Ni2Y6Li(011) in Immm, no. 71
functional: r²SCAN
surface energy σ: 1.00 J/m2

Hf2Ir6B in Fm-3m
functional: anisotropic Eliashberg theory in PBEsol
anisotropic Eliashberg Tc: 0.0 K

AgCsTe3 in C2/c, no. 15
functional: r²SCAN+rVV10
aa component of the lattice thermal conductivity tensor at room temperature (BTE with r2SCAN force constants): 0.43 W/mK
BTE-calculated b-direction phonon thermal conductivity κph at room temperature in r2SCAN: 0.24 W/mK
lattice thermal conductivity along [001] at room temperature obtained by solving the BTE with r2SCAN force constants: 0.33 W/mK
phonon mean-free-path at a normalised accumulated thermal conductivity of 0.5 at room temperature (Peierls–Boltzmann equation, r²SCAN): 7.5 nm
directionally averaged lattice thermal conductivity κl at room temperature for a monoisotopic composition (Peierls–Boltzmann equation, r2SCAN): 0.33 W/mK
four-phonon contribution to the total scattering rate of heat-carrying phonons at room temperature (BTE, r2SCAN): 17.1 %

V2Sc4O9 in P-3c1, no. 165
functional: derived from Berry phases for the Born charges (r²SCAN+U)
largest principal component of the Born dynamical charge on vanadium: 3.70 e

InZn2CuSe4 in I-42m, no. 121, temperature: 300
functional: Boltzmann equation in PBEsol
average lattice thermal conductivity at room temperature from the Boltzmann transport equation (PBEsol): 9.24 W/mK
lattice thermal conductivity along the least conductive direction at room temperature (BTE, PBEsol): 9.13 W/mK
lattice thermal conductivity anisotropy κ_max/κ_min at room temperature (PBEsol, BTE): 1.02
average phonon linewidth-to-frequency ratio at room temperature from the Boltzmann transport equation with PBEsol: 1.95 %
relative contribution of phonon coherences to the lattice thermal conductivity at room temperature (BTE, PBEsol): 1.65 %

In2CuSe4 in I-4, no. 82
functional: Meep, on r²SCAN+rVV10
wire-grid polarizer extinction ratio at 365 nm: 12.5 dB
transmission of the wire grid at 365 nm: 75 %

Gd2Mo3O12 in C2/c
functional: an independent-particle absorption spectrum (r²SCAN, shifted to HSE06's gap)
computed absorption onset relative to the band gap: 0.13 eV
refractive-index anisotropy at 589 nm: 0.101
refractive index at a wavelength of 589 nm: 2.18
expt.: Gd2Mo3O12 (phase not stated): refractive index 1.9342 (at 457.9 nm, greatest principal value)

Al2CaO4 in P6_322, no. 182
functional: r²SCAN
R(58.4 nm) from TDDFT: 6.1 %
R(30.4 nm) from TDDFT: 1.19 %
TDDFT absorption depth at 58.4 nm: 11.0 nm
TDDFT absorption depth at 30.4 nm: 21.5 nm

In2AlN3 in Cm, temperature: 300
functional: r²SCAN
lattice thermal conductivity along [001] at room temperature obtained by solving the BTE with r2SCAN force constants: 42.29 W/mK

GaNb5Sb2(210) in I4/mcm, no. 140
functional: r²SCAN
E_vac − EF: 3.85 eV

Al2Cu5Pd(113) in P-4m2, no. 115
functional: r²SCAN
E_vac − EF: 4.67 eV

FeBi2O6 in P312, no. 149, double counting: following, bands: pbesol, kelvin: 600, wavelength: 633
functional: PBEsol+DMFT at 600 K with no U on the anions, paramagnetic, from the conductivity under 0.5 eV
DMFT plasma frequency from the optical conductivity below 0.5 eV: 1.81 eV